scission of surface-bound Al(C2H5)3Cl into surface-bound Al(C2H5)2Cl and C2H5 on the Al/Ir termination of IrAl(110) by RPBE//rev-vdW-DF2 (remark: a bond is so stretched that an adsorbate may be little more than its pieces; the barrier may be far too high, as the path may not begin at the reactant's lowest pose; the path may not begin at the reactant's pose; no saddle was found on the path) -> energy of the proposed path's top above the adsorbed reactant 0.22 eV